Computed values

crystal & symmetry & system & method & remark & result \\
\hline
a-InGaZnO (In:Ga:Zn = 2:1:3) & - & O atom (bonded to 2 In, 1 Ga and 1 Zn; 3.19 Å from the defect) at interstitial H (charge -1; as a hydroxyl; nearest metals Zn at 2.4 Å, Zn at 2.5 Å, In at 2.6 Å, In at 2.6 Å and In at 2.7 Å) & DFT (r2SCAN) & not checked against measurements; a learned potential made the glass; metals trap two of the electrons, and in HSE06 such forms are almost never as stable as charge +1; includes a lasting rearrangement of the glass; without the cell's charged background, about 0.2 eV higher per unit of positive charge; with the core hole its sign may differ & O 1s BE shift (initial state only) vs. mean O BE of the defect-free film 0.26 eV; initial-state O 1s core-level binding energy shift relative to the same atom in the defect-free structure 0.11 eV \\
amorphous InGaZnO4 (a-InGaZnO4) & - & Ga atom (bonded to 4 O at 1.84 to 1.86 Å), sample 3, generated by quenching, no defect introduced & DFT (r2SCAN) & such values missed their lab check; a learned potential made the glass; the sign means little, as η is near 1 & nuclear quadrupole coupling constant C_Q of ⁷¹Ga 11.0 MHz; quadrupole asymmetry parameter η 0.95 \\
the aqueous cleavage of the Ge-Si bond of GeH2(SiH3)-SiH3 (a cluster model of SiGe) by water (helped by HF) & - & 3 further explicit waters, etchant at 1 mol/L, direct path with no adduct & ωB97M-V/C-PCM//B3LYP-D4 & this method missed its lab check; ωB97M-V's barriers for Ge and SiGe are far above those from measured etch rates & overall free-energy barrier ΔG‡ (25 °C, largest climb from the reactants or any earlier minimum) 194.6 kJ mol⁻¹; common logarithm of the transition-state theory (TST) rate per bond per second in 1 molar etchant at 25 °C -21.3 \\
Al3Pd2 & P-3m1 & Al self-interstitial & RPBE + transition-state theory with r²SCAN vibrations & the same calculation in r2SCAN missed its lab check on diffusion in compounds & log₁₀ of the defect's own diffusivity parallel to c (cm²/s, not multiplied by defect concentration) at 300 °C -5.7 \\
bare NiAl (110) substrate & - & surface Al atom (bonded to 6 Ni and 2 Al, and to N of the adsorbate; 0.2 Å above the adsorbate-free surface's top heavy atom) beside intact adsorbed tBuNH2, θ = 1.08 nm⁻² & RPBE ΔSCF on r²SCAN+rVV10 geometries & its lab check passed, but had no case like this; its calibration, in a metal, may not carry over & Al 2p3/2 binding energy (referenced to the Fermi level, calibrated to one measured line) 72.84 eV \\
amorphous Al2O3 with 7.2 OH per nm² & - & MoF6 adsorbed on a full inhibitor layer of (dimethylamino)trimethylsilane (bound by SiMe3(NMe2) + H* → SiC3H9* + C2H7N; 2.7 per nm²), less one molecule per cell,, 1.11 nm² cell & rev-vdW-DF2//r²SCAN+rVV10 & not checked against measurements; one patch of a glass that a learned potential made; the slab has a lower form & energy of molecular adsorption, with negative values meaning bound -0.71 eV \\
O⁻ formation from gaseous CrO2(NH2)2 by electron-induced ion-pair dissociation, leaving CrO(NH2)2⁺ & - & - & CCSD(T)//ωB97X-D3(BJ) & not checked against measurements; some of this molecule's thresholds have a large triples correction; a structure keeps a stray imaginary mode; spin-contaminated & minimum energy thermochemically required for the reaction at 0 K 11.83 eV \\
α-cristobalite SiO2(101) with 4.9 single silanols per nm² & - & C atom (in C8H21HfO4; bonded to 3 H and C; C-C 1.51 Å; one of 2 alike) of reacted Hf(OEt)4 (turned into C8H21HfO4 (with H from the slab, on O)), coverage 0.61 per nm² & HSE06 ΔSCF on r²SCAN+rVV10 geometries & its lab check passed, but had no case like this; other products may be lower & binding energy E_b of the carbon 1s level with respect to the vacuum level of the surface without adsorbates (calibrated to one measured line) 290.44 eV \\